DFT results

When KGa2TiSbO8 (P42/m) is calculated with r2SCAN, with faces that a learned potential relaxed and DFT didn't, the formation energy of a 5 nm nanoparticle from MLIP-relaxed slabs (no DFT relaxation) is -2.151 eV per atom.

We ran r2SCAN+rVV10, with faces that a learned potential relaxed and DFT didn't on CsPt5IrTe2S10 (P2/m) and found that its formation energy of a 5 nm nanoparticle from MLIP-relaxed slabs (no DFT relaxation) is -0.406 eV per atom.

When Pd33Se4 (Amm2) is calculated with r2SCAN+rVV10, with faces that a learned potential relaxed and DFT didn't, the formation energy of a 5 nm nanoparticle from MLIP-relaxed slabs (no DFT relaxation) is 0.093 eV per atom.

When Cu2Ge2Se3 (I213) is calculated with r2SCAN+rVV10, with faces that a learned potential relaxed and DFT didn't, the formation energy of a 5 nm nanoparticle from MLIP-relaxed slabs (no DFT relaxation) is -0.033 eV per atom.

We ran r2SCAN, with faces that a learned potential relaxed and DFT didn't on TiTaC2 (R-3m) and found that its formation energy of a 5 nm nanoparticle from MLIP-relaxed slabs (no DFT relaxation) is -0.687 eV per atom.

We ran r2SCAN, with faces that a learned potential relaxed and DFT didn't on Gd2O3 (R-3m) and found that its formation energy of a 5 nm nanoparticle from MLIP-relaxed slabs (no DFT relaxation) is -3.506 eV per atom.

When C14 Laves phase Mg2Cu3Si (face: (0 0 1)) is calculated with r2SCAN, with faces that a learned potential relaxed and DFT didn't, the formation energy of a 5 nm nanoparticle from MLIP-relaxed slabs (no DFT relaxation) is -0.084 eV per atom.

When SrAu (Cmcm) is calculated with r2SCAN+rVV10, with faces that a learned potential relaxed and DFT didn't, the formation energy of a 5 nm nanoparticle from MLIP-relaxed slabs (no DFT relaxation) is -0.618 eV per atom.

We ran r2SCAN+rVV10, with faces that a learned potential relaxed and DFT didn't on InS (Cm) and found that its formation energy of a 5 nm nanoparticle from MLIP-relaxed slabs (no DFT relaxation) is -0.563 eV per atom.

We ran r2SCAN+rVV10, with faces that a learned potential relaxed and DFT didn't on Hf2In2N (P-3m1) and found that its formation energy of a 5 nm nanoparticle from MLIP-relaxed slabs (no DFT relaxation) is -0.678 eV per atom.

When CsNi20Sn4Te8 (P4/mmm) is calculated with r2SCAN+rVV10, with faces that a learned potential relaxed and DFT didn't, the formation energy of a 5 nm nanoparticle from MLIP-relaxed slabs (no DFT relaxation) is -0.143 eV per atom.

We ran PBEsol, with faces that a learned potential relaxed and DFT didn't on Sn (Ia-3) and found that its formation energy of a 5 nm nanoparticle from MLIP-relaxed slabs (no DFT relaxation) is 0.240 eV per atom.